Simulation summary

compound & case & theory & remark & result \\
\hline
the gas-phase reaction AlMeCl2 + NH3 → AlCl2(NH2) + CH4 & - & PBE0-D3(BJ) & - & modulus of the imaginary harmonic frequency of the transition structure 1432 1/cm; r‡(N···H), breaking 1.368 angstrom; r‡(Al···C), breaking 2.125 angstrom; interatomic distance between carbon and hydrogen in the transition state, for the bond that forms 1.410 angstrom; interatomic distance between aluminum and nitrogen in the transition state, for the bond that forms 1.872 angstrom \\
gas-phase reaction Li(OEt) → Li(OH) + C2H4 & - & PBE0-D3(BJ) & - & modulus of the imaginary harmonic frequency of the transition structure 1124 1/cm; r‡(C···H), breaking 1.649 angstrom; r‡(O···C), breaking 1.509 angstrom; interatomic distance between oxygen and hydrogen in the transition state, for the bond that forms 1.097 angstrom \\
gas-phase reaction GaMe2(NEt2) → GaHMe2 + EtN=CHMe & - & PBE0-D3(BJ) & - & modulus of the imaginary harmonic frequency of the transition structure 664 1/cm; r‡(C···H), breaking 1.681 angstrom; r‡(Ga···N), breaking 2.066 angstrom; interatomic distance between gallium and hydrogen in the transition state, for the bond that forms 1.722 angstrom \\
gas-phase reaction Mo((CH3)3CN)2Cl2 → Mo((CH3)3CN)(NH)Cl2 + CH3C(CH2)CH3 & - & PBE0-D3(BJ) & - & magnitude of the imaginary vibrational wavenumber at the saddle point 437 1/cm; d(C–H) at the transition state for the bond being cleaved 1.154 angstrom; d(C–N) at the transition state for the bond being cleaved 2.729 angstrom; N-H separation at the saddle point for the nascent bond 1.787 angstrom \\
gas-phase reaction ZrCp2Cl2 + NH3 → ZrCpCl2(NH2) + CpH & - & PBE0-D3(BJ) & - & modulus of the imaginary harmonic frequency of the transition structure 682 1/cm; r‡(N···H), breaking 1.558 angstrom; r‡(Zr···C), breaking 3.873 angstrom; interatomic distance between carbon and hydrogen in the transition state, for the bond that forms 1.245 angstrom; interatomic distance between zirconium and nitrogen in the transition state, for the bond that forms 2.134 angstrom \\
the gas-phase reaction Ti(OiPr)4 + H2 → TiH(OiPr)3 + iPrOH & - & PBE0-D3(BJ) & - & modulus of the imaginary harmonic frequency of the transition structure 1113 1/cm; interatomic distance of the breaking hydrogen-hydrogen bond in the transition structure 1.014 angstrom; r‡(Ti···O), breaking 2.029 angstrom; interatomic distance between oxygen and hydrogen in the transition state, for the bond that forms 1.229 angstrom; interatomic distance between titanium and hydrogen in the transition state, for the bond that forms 1.946 angstrom \\
gas-phase reaction TaCl4(NEt2) → TaHCl4 + EtN=CHMe & - & PBE0-D3(BJ) & - & modulus of the imaginary harmonic frequency of the transition structure 331 1/cm; r‡(C···H), breaking 1.954 angstrom; r‡(Ta···N), breaking 2.269 angstrom; interatomic distance between tantalum and hydrogen in the transition state, for the bond that forms 1.796 angstrom \\
gas-phase reaction Mg(iPr-amd)2 + NH3 → Mg(NH2)(iPr-amd) + HiPr-amd & iPr-amd: N,N'-diisopropylacetamidinato & PBE0-D3(BJ) & - & modulus of the imaginary harmonic frequency of the transition structure 924 1/cm; r‡(N···H), breaking 1.340 angstrom; r‡(Mg···N), breaking 3.113 angstrom; interatomic distance between nitrogen and hydrogen in the transition state, for the bond that forms 1.243 angstrom; interatomic distance between magnesium and nitrogen in the transition state, for the bond that forms 2.037 angstrom \\
gas-phase reaction La(dmap)3 + H2O → La(OH)(dmap)2 + Hdmap & dmap: 1-dimethylamino-2-propoxo & PBE0-D3(BJ) & - & modulus of the imaginary harmonic frequency of the transition structure 511 1/cm; r‡(O···H), breaking 1.267 angstrom; r‡(La···O), breaking 2.560 angstrom; interatomic distance between oxygen and hydrogen in the transition state, for the bond that forms 1.152 angstrom; interatomic distance between lanthanum and oxygen in the transition state, for the bond that forms 2.500 angstrom \\
the gas-phase reaction MoCl5 + HF → MoFCl4 + HCl & - & PBE0-D3(BJ) & - & modulus of the imaginary harmonic frequency of the transition structure 640 1/cm; r‡(F···H), breaking 1.208 angstrom; r‡(Mo···Cl), breaking 2.597 angstrom; interatomic distance between chlorine and hydrogen in the transition state, for the bond that forms 1.492 angstrom; interatomic distance between molybdenum and fluorine in the transition state, for the bond that forms 2.055 angstrom \\
gas-phase reaction SiMe2Cl2 + HF → SiMe2FCl + HCl & - & PBE0-D3(BJ) & - & modulus of the imaginary harmonic frequency of the transition structure 191 1/cm; r‡(F···H), breaking 0.980 angstrom; r‡(Si···Cl), breaking 2.343 angstrom; interatomic distance between chlorine and hydrogen in the transition state, for the bond that forms 1.819 angstrom; interatomic distance between silicon and fluorine in the transition state, for the bond that forms 2.107 angstrom \\
the gas-phase reaction GaH2(NiPr2) → GaH3 + iPrN=CMe2 & - & PBE0-D3(BJ) & - & modulus of the imaginary harmonic frequency of the transition structure 714 1/cm; r‡(C···H), breaking 1.649 angstrom; r‡(Ga···N), breaking 2.033 angstrom; interatomic distance between gallium and hydrogen in the transition state, for the bond that forms 1.686 angstrom \\
gas-phase reaction Zr(OEt)4 + H2O → Zr(OH)(OEt)3 + EtOH & - & PBE0-D3(BJ) & - & modulus of the imaginary harmonic frequency of the transition structure 764 1/cm; r‡(O···H), breaking 1.236 angstrom; r‡(Zr···O), breaking 2.199 angstrom; interatomic distance between oxygen and hydrogen in the transition state, for the bond that forms 1.167 angstrom; interatomic distance between zirconium and oxygen in the transition state, for the bond that forms 2.220 angstrom \\
the gas-phase reaction SnH3(SH) → SnH2 + H2S & - & PBE0-D3(BJ) & - & modulus of the imaginary harmonic frequency of the transition structure 1023 1/cm; r‡(Sn···H), breaking 1.787 angstrom; r‡(Sn···S), breaking 2.668 angstrom; interatomic distance between sulfur and hydrogen in the transition state, for the bond that forms 1.834 angstrom \\
the gas-phase reaction Al(EtCp)(CH3)2 → AlH(CH3)2 + cyclo[C(CHCH3)CHCHCHCH] & - & PBE0-D3(BJ) & a bond opens before this saddle, over an unknown barrier & magnitude of the imaginary vibrational wavenumber at the saddle point 450 1/cm; d(C–H) at the transition state for the bond being cleaved 1.879 angstrom; d(Al–C) at the transition state for the bond being cleaved 2.30 angstrom; Al-H separation at the saddle point for the nascent bond 1.655 angstrom \\
gas-phase reaction SeEt2 + H2O → SeEt(OH) + C2H6 & - & PBE0-D3(BJ) & - & modulus of the imaginary harmonic frequency of the transition structure 1731 1/cm; r‡(O···H), breaking 1.334 angstrom; r‡(Se···C), breaking 2.568 angstrom; interatomic distance between carbon and hydrogen in the transition state, for the bond that forms 1.301 angstrom; interatomic distance between selenium and oxygen in the transition state, for the bond that forms 2.156 angstrom \\
gas-phase reaction Sn(iPr)(NMe2)3 + HF → Sn(iPr)F(NMe2)2 + HNMe2 & - & PBE0-D3(BJ) & - & modulus of the imaginary harmonic frequency of the transition structure 199 1/cm; r‡(F···H), breaking 1.178 angstrom; r‡(Sn···N), breaking 2.148 angstrom; interatomic distance between nitrogen and hydrogen in the transition state, for the bond that forms 1.225 angstrom; interatomic distance between tin and fluorine in the transition state, for the bond that forms 2.822 angstrom \\
gas-phase reaction WEt6 + NH3 → WEt5(NH2) + C2H6 & - & PBE0-D3(BJ) & - & modulus of the imaginary harmonic frequency of the transition structure 1391 1/cm; r‡(N···H), breaking 1.320 angstrom; r‡(W···C), breaking 2.603 angstrom; interatomic distance between carbon and hydrogen in the transition state, for the bond that forms 1.384 angstrom; interatomic distance between tungsten and nitrogen in the transition state, for the bond that forms 2.162 angstrom \\
the gas-phase reaction BBr3 + HF → BFBr2 + HBr & - & PBE0-D3(BJ) & - & modulus of the imaginary harmonic frequency of the transition structure 876 1/cm; r‡(F···H), breaking 1.160 angstrom; r‡(B···Br), breaking 2.195 angstrom; interatomic distance between bromine and hydrogen in the transition state, for the bond that forms 1.695 angstrom; interatomic distance between boron and fluorine in the transition state, for the bond that forms 1.526 angstrom \\
gas-phase reaction HfBr4 + NH3 → HfBr3(NH2) + HBr & - & PBE0-D3(BJ) & - & modulus of the imaginary harmonic frequency of the transition structure 148 1/cm; r‡(N···H), breaking 1.592 angstrom; r‡(Hf···Br), breaking 3.496 angstrom; interatomic distance between bromine and hydrogen in the transition state, for the bond that forms 1.531 angstrom; interatomic distance between hafnium and nitrogen in the transition state, for the bond that forms 2.051 angstrom \\
gas-phase reaction AlCl2(OtBu) → AlCl2(OH) + Me2C=CH2 & - & PBE0-D3(BJ) & - & modulus of the imaginary harmonic frequency of the transition structure 1368 1/cm; r‡(C···H), breaking 1.245 angstrom; r‡(O···C), breaking 2.185 angstrom; interatomic distance between oxygen and hydrogen in the transition state, for the bond that forms 1.426 angstrom \\
the gas-phase reaction cyclo[CH2CH2CH2CH2CH2CH2CH2CH2] → cyclo[CH2CH2CH2CH2CH2CH2CHCH] + H2 & - & PBE0-D3(BJ) & - & magnitude of the imaginary vibrational wavenumber at the saddle point 1725 1/cm; shortest C-H distance in the transition state (breaking bond) 1.572 Å; longest C-H distance in the transition state (breaking bond) 1.619 Å; TS distance of the nascent H–H bond 0.962 angstrom \\
the gas-phase reaction AlMe2(NHMe) → AlHMe2 + HN=CH2 & - & PBE0-D3(BJ) & - & modulus of the imaginary harmonic frequency of the transition structure 288 1/cm; r‡(C···H), breaking 2.028 angstrom; r‡(Al···N), breaking 2.043 angstrom; interatomic distance between aluminum and hydrogen in the transition state, for the bond that forms 1.674 angstrom \\
gas-phase reaction Zr(MeCp)2Me(OMe) + NH3 → Zr(MeCp)Me(NH2)(OMe) + MeCpH & - & PBE0-D3(BJ) & - & modulus of the imaginary harmonic frequency of the transition structure 668 1/cm; r‡(N···H), breaking 1.527 angstrom; r‡(Zr···C), breaking 3.943 angstrom; interatomic distance between carbon and hydrogen in the transition state, for the bond that forms 1.253 angstrom; interatomic distance between zirconium and nitrogen in the transition state, for the bond that forms 2.180 angstrom \\